PdAl₄Si in I4₁/amd, No. 141, (110) surface, film thickness 8.4 Å; TM; work function 4.4 eV
Y₃PdAuAgIn₃ in P3, No. 143, neutral N in an interstitial position, 27 atoms per supercell; r2SCAN; largest host-atom relaxation distance 0.484 Å
Cd2ZnSSe2 in Cmc21, (110) surface, 18.6 Å film; LDA (remark: doubtful: it includes the strain energy of another functional's geometry); surface energy 0.9 J/m2
La₂ZnN₂ in I4/mmm, No. 139, C substitutional on N, site fraction 1/10; r2SCAN; lattice parameter a 3.795 Å; c 12.72 Å; mean distance between the dopant and the closest atom 1.894 Å; change in cell volume per atom 1.351 %
PdAu₂In₆ in Immm, No. 71, (001) surface, film thickness 6.9 Å; PBEsol; calculated band gap 0.0 eV
PtAg3 in P-6m2, Pd substituting for Pt, 1 in 9; r2SCAN; lattice parameter a 2.832 Å; c 9.537 Å; mean dopant–neighbour distance over the 12 closest atoms 2.856 Å; change in cell volume per atom 0.054 %
Bi₄Sb₂SeTe₈ in Cm, No. 8, free-standing 2D crystal, 1L nanosheet; r²SCAN+D3(BJ); cleavage energy Ecl 0.3 J/m2
D022 titanium trialuminide in I4/mmm, No. 139, Sn substitutional on Ti, site fraction 1/9; HSE06; ΔE_sub 3.3 eV